| Crystal | Symmetry | Theory | Remark | Enthalpy of mixing ΔH_mix from the I-4 end members BeZn4Te5 and BeHg4Te5 [meV atom⁻¹] |
|---|---|---|---|---|
| Hg3ZnBeTe5 | P1, No. 1 | OFR2 | doubtful: it includes the strain energy of another functional's geometry | 2.663 |